Compound & Symmetry & Functional & K_0 [GPa] \\
\hline
intermetallic BaNiIn4 & Cmcm & r2SCAN meta-GGA & 51 \\